Calculated properties

- CsBaSr2Ge4 (Pmmn), (001) surface: DFT (r2SCAN) surface energy σ 0.1 J/m^2
- PtNi9W2 (#139): DFT (r2SCAN) mass density 12.96 g/cm3, energy relative to competing phases 16 meV atom⁻¹, cohesive energy of the solid 5.37 eV per atom, density of states at the Fermi level 0.44 per eV per atom
- NaHoCd2O4 (Cmmm): DFT (r2SCAN) volume per atom 13 A^3/atom
- Cd2YKS4 (#160), P_S defect: r2SCAN+rVV10, against HSE06's band edges depth of the impurity acceptor level above the top of the valence band 1.12 eV, depth of the defect's deepest level from the nearer band edge 1.12 eV
- GaZn3Mg12Se16 (#160): HSEsol computed SOC-corrected band gap 1.34 eV, mass density 3.76 g/cm3, energy relative to competing phases 66 meV atom⁻¹
- Ag2Pt (#12): r2SCAN+rVV10 volume per atom 16 A^3/atom
- LaCu4Al (Cmmm), (131) surface: DFT (r2SCAN) surface energy σ 1.3 J/m^2
- Pt12Pd5Sr7 (#215): DFT (r2SCAN) net magnetization 0.0 Bohr magnetons per atom
- A15 AuZr3, (111) face: DFT (r2SCAN) surface energy σ 1.9 J/m^2
- Au2TiAl (Fm-3m), elements: metals: DFT (r2SCAN) formation energy of the most stable exchange antisite pair 0.58 eV
- BaO (#216): r2SCAN+rVV10 mass density 4.97 g/cm3, energy relative to competing phases 130 meV atom⁻¹, cohesive energy of the solid 5.24 eV per atom [measured: BaO (Fm-3m): cohesive energy = 983 kJ/mol (298 K, standard enthalpy of atomisation); BaO (halite, Fm-3m): density = 6.09 g/cm³ (calculated from molar volume)]
- KBaNiUO6 (P4/nmm), element: O: DFT (r2SCAN) energy to create one oxygen vacancy on a crystal facet 2.12 eV